First-principles data

| Crystal | System | Functional | Remark | Shortest bond length Mo-Mo [Å] | Longest bond length Mo-Mo [Å] | Bond length Mo-F (to the adsorbate) [Å] |
|---|---|---|---|---|---|---|
| clean Mo(110) | surface Mo atom (bonded to 10 Mo, and to F of the adsorbate; 0.1 Å above the adsorbate-free surface's top heavy atom; one of 5 alike) beside reacted SiF4 (split into F3Si (on Mo) and F (on Mo)), adsorbed at a surface density of 0.89 × 10¹⁴ per cm² | r²SCAN+rVV10 | other products may be lower | 2.69 | 3.18 | 2.41 |